First-principles data

Ba2 Lu2 O5 [Ima2], neutral Ba vacancy, 36-atom simulation cell / DSH (remark: doubtful) / M_tot per cell 2 μ_B
Hf2 N2 Zr1 [R3m], (11-20)-oriented surface, 9.6 Å thick layer / HSE12s / vacuum work function 3.42 eV
Be1 Na1 P1 [P-6m2] / MACE-MPA-0 (machine-learned potential) / VRH shear modulus G 43.14 GPa / Hill Young's modulus E_H 105.8 GPa / elastic tensor component C11 177.5 GPa / elastic tensor component C12 41.74 GPa / elastic tensor component C13 21.65 GPa / elastic tensor component C33 90.33 GPa
Bi1 In1 S2 [P2₁/m] / PET-OMAD-S (machine-learned potential) / VRH shear modulus G 15.48 GPa / Hill Young's modulus E_H 41.44 GPa / Poisson's ratio (Hill) 0.339 / aggregate compressional wave velocity V_P 3.211 km s⁻¹ / shear sound speed (polycrystalline) 1.586 km s⁻¹ / θ_D from elastic constants 178.6 K
Co2 Ta1 [Fd-3m] / DFT-PBEsol / a-axis lattice constant 6.644 Å [expt.: a = 6.765 Å (MgCu2 type)]
Al1 O1 Zr6 [R-3] / HISS / computed energy band gap 0.00 eV
Ag1 F5 Mg2 [Cmcm], O substituting for F (site 3 of 3), 1-in-30 replacement / DFT (LDA) (remark: doubtful: it includes the strain energy of another functional's geometry) / substitution energy E_sub 2.65 eV
ordered Sr₀.₇₅Ca₀.₂₅Al₂ [Cm], neutral Al vacancy (site 2 of 4), vs. pure elements, 36 atoms/cell / r2SCAN-L (remark: doubtful: it includes the strain energy of another functional's geometry) / E_f 1.15 eV
Al3 As3 Ga4 P4 [Cm], neutral P antisite on the As site (next to 2 Al and 2 Ga), 42-atom simulation cell / DFT-PBEsol / computed width of the largest electronic gap close to E_F 1.359 eV / computed HOMO-LUMO energy gap ΔE_HL 1.359 eV
Hf4PdCu [P4/mmm], neutral Pd vacancy, 54-atom cell, from the pure elements / DFT-HSE06 (remark: doubtful: it includes the strain energy of another functional's geometry) / E_f 2.39 eV
Sr2CoGe2O7 [P-421m], neutral Co-on-Sr antisite, 48-atom cell, from the pure elements / DFT-PBEsol / E_f 7.21 eV
tetragonal GeS2 [I-42d] / DFT-PBEsol / a-axis lattice constant 5.578 Å / lattice constant c 9.032 Å / D_calc 3.232 g cm⁻³ / average nearest-neighbor distance 2.237 Å / average distance d_avg from S to the 2 nearest atoms 2.237 Å [expt.: a = 5.48, c = 9.14 Å (II); GeS2 (orthorhombic, Fdd2): density = 3.01 g/cm³]
Al9 Ba1 Fe2 [P6/mmm], Pt substituting for Fe, 1-in-4 replacement / DFT (LDA) / substitution energy E_sub -1.46 eV
Pd4 V1 W1 [P4/mmm] / DFT-PBEsol / V/N 14.3 A^3/atom
Al2 Cd1 S3 Se1 [P1], Cl substituting for Se, 1-in-5 replacement / DFT-HSE06 / computed width of the largest electronic gap close to E_F 3.213 eV / computed HOMO-LUMO energy gap ΔE_HL 0.000 eV
Cr1 Hf1 Si1 [Pnma], (010)-oriented surface, 5.1 Å thick layer / DFT-PBEsol (remark: doubtful) / electronic density of states near the Fermi level (within about 0.2 eV) 0.724 states/eV per atom / near-E_F spin polarization 5.02 % / largest local magnetic moment (spin contribution) 2.285 μ_B